Calculated properties

rev-vdW-DF2//r2SCAN+rVV10 predicts that tris(methylcyclopentadienyl)yttrium adsorbed on bare TiN(100) (1.16 nm² cell) (remark: not checked against measurements) has an adsorption energy of the intact molecule, negative when bound of -0.92 eV.

r2SCAN+rVV10 predicts that bis(cyclopentadienyl)cobalt adsorbed on a-HfO2 slab with 6.7 surface OH per nm² (surface cell area 1.19 nm²) (remark: not checked against measurements; one patch of a glass that a learned potential made) has an adsorption energy of the intact molecule, negative when bound of -1.05 eV.